At the WC level, bismuth incorporated on the selenium sublattice in monoclinic AuTlSe [C2/m] (1 in 12) shows a density of states within about 0.4 eV of the Fermi level of 0.140 states/eV per atom.

According to HSEsol, monoclinic Al2Pt2NiTi [Pm] (remark: doubtful: the average over energy may be far from the value at the Fermi level itself, and can even change the other way) has a density of states within about 0.4 eV of the Fermi level of 0.505 states/eV per atom.